First-principles data

crystal & space group & functional & electric field gradient Vzz at Ag [×10²¹ V/m²] & EFG asymmetry (Ag) \\
\hline
tetragonal AgAu5Zn4 & P4/mmm & r2SCAN & -0.90 & 0.00 \\